{"compound": "Pd₂CuAl intermetallic", "space_group": "I4/mmm, #139", "method": "DFT (PBEsol)", "bulk modulus [GPa]": 183}
{"compound": "TaNbW2C3", "space_group": "R3m", "system": "neutral W-on-Nb antisite, 28-atom cell, from the pure elements", "method": "r2SCAN meta-GGA", "formation energy [eV]": 1.04}
{"compound": "CaCu₂As₂ (calcium copper arsenide)", "space_group": "P3̄m1, #164", "system": "(112̄0) slab, t_film = 6.0 Å", "method": "DFT (PBEsol)", "density of states within about 0.2 eV of the Fermi level [states/eV per atom]": 0.761}
{"compound": "Pt₂Cu₃ intermetallic", "space_group": "P4₂/m, #84", "system": "Ga_Pt center, 1 out of 12", "method": "OFR2", "density of states within about 0.4 eV of the Fermi level [states/eV per atom]": 0.508}
{"compound": "Ti5C4O", "space_group": "Immm", "method": "r2SCAN+rVV10", "volume [Å³ per atom]": 10.0}
{"compound": "Y₃RuI₃ (yttrium ruthenium iodide)", "space_group": "P2₁/m, #11", "system": "La_Y center (12-fold site), 1 out of 12", "method": "r2SCAN meta-GGA", "lattice constant a [Å]": 8.908, "lattice constant b [Å]": 4.281, "lattice constant c [Å]": 12.18, "mean distance from the doped site to its nearest neighbour [Å]": 2.478, "change in volume per atom [%]": 1.486}
{"compound": "FrAgF5", "space_group": "C2/m", "system": "(100) surface, 13.3 Å film", "method": "r2SCAN meta-GGA", "mean distance to the nearest neighbour [Å]": 2.130, "distance between the film's outermost nuclei [Å]": 11.44, "shortest distance between two atoms [Å]": 1.908}
{"compound": "LaPt₂Ge (lanthanum platinum germanide)", "space_group": "Pnma, #62", "method": "DFT (PBEsol)", "density of states within about 0.4 eV of the Fermi level [states/eV per atom]": 0.379}
{"compound": "Mg₂La₃Ag intermetallic", "space_group": "C2/m, #12", "system": "Y_La center (next to 4 Ag, 6 La and 4 Mg), 1 out of 12", "method": "HSE06 hybrid DFT", "density of states within about 0.4 eV of the Fermi level [states/eV per atom]": 0.809}
{"compound": "WPt₃Ni intermetallic", "space_group": "C2/c, #15", "system": "(001) slab, t_film = 8.8 Å", "method": "EAM (force field)", "surface energy [J/m²]": 2.00}
{"compound": "GeS₂", "space_group": "Fdd2, #43", "system": "Fe_Ge center (site 1 of 2), 1 out of 12", "method": "PBEsol+U", "net spin moment of the cell [μB]": 3.996, "largest spin moment on one atom [μB]": 3.883}
{"compound": "Y₅N (yttrium nitride)", "space_group": "R3̄m, #166", "system": "(112̄0) slab, t_film = 5.2 Å", "method": "HSE06 hybrid DFT", "work function [eV]": 2.98}
{"compound": "In₆GaBi₂ intermetallic", "space_group": "C2/m, #12", "system": "(001) slab, t_film = 7.9 Å", "method": "HSE06 hybrid DFT", "work function [eV]": 3.70}
{"compound": "HfCu2Al", "space_group": "P63/mmc", "method": "r2SCAN+SOC", "remark": "doubtful: it includes the strain energy of another functional's geometry", "formation energy [eV per atom]": -0.36}
{"compound": "La5Ga2", "space_group": "Ibam", "system": "(100) surface, 7.9 Å film", "method": "r2SCAN meta-GGA", "work function [eV]": 3.42}
{"compound": "Pt₂CuAl intermetallic", "space_group": "I4/mmm, #139", "system": "(100) slab, t_film = 4.0 Å", "method": "MACE-MPA-0 (machine-learned potential)", "surface energy [J/m²]": 1.59}
{"compound": "Na₃Ca₃InP₄ (sodium calcium indium phosphide)", "space_group": "P6₃mc, #186", "system": "Al_In center, 1 out of 4", "method": "HISS+SOC", "calculated widest gap near the Fermi level [eV]": 1.956, "calculated gap between filled and empty levels [eV]": 1.956}
{"compound": "RbTbS₂ (rubidium terbium sulfide)", "space_group": "R3̄m, #166", "system": "Cs_Rb center, 1 out of 7", "method": "r2SCANh", "net spin moment of the cell [μB]": 42, "largest spin moment on one atom [μB]": 5.851}
{"compound": "Sb₄As₂Se₂S", "space_group": "C2/m, #12", "method": "DFT (PBEsol)", "remark": "doubtful: the cell and its end members may not have kept one structure", "energy of mixing from Sb4As2Se3 and Sb4As2S3 in the C2/m structure [meV/atom]": -0.528}
{"compound": "NbMo₃S₃Se₅", "space_group": "Cm, #8", "system": "Br_Se center (site 3 of 5), 1 out of 10", "method": "DFT-LDA", "remark": "doubtful: it includes the strain energy of another functional's geometry", "substitution energy [eV]": 0.22}
{"compound": "1T-NbTe₂", "system": "Ti_Nb center, 1 out of 9", "method": "r2SCAN+D3(BJ)", "lattice constant a [Å]": 3.697, "lattice constant c [Å]": 6.768, "mean distance from the doped site to its 6 nearest neighbours [Å]": 2.744, "change in volume per atom [%]": -0.724}
{"compound": "La₂Zn₃Al₆ intermetallic", "space_group": "P31m, #157", "system": "Hf_La center, 1 out of 6", "method": "rev-vdW-DF2", "remark": "doubtful: it includes the strain energy of another functional's geometry", "substitution energy [eV]": 1.84}
{"compound": "A15 Nb3Ge", "space_group": "Pm-3n", "method": "vdW-DF2", "density of states within about 0.4 eV of the Fermi level [states/eV per atom]": 1.205}
{"compound": "Ca₆AgGa₅ intermetallic", "space_group": "Cmmm, #65", "system": "(010) slab, t_film = 7.7 Å", "method": "HSE06 hybrid DFT", "calculated band gap [eV]": 0.00}